Computed values

compound, system, functional, Ba-Cl distance [Å]
gaseous BaCl, name: barium monochloride, ωB97X-D3(BJ), 2.644
gaseous BaCl⁻, "singlet, anion of: barium monochloride", ωB97X-D3(BJ), 2.730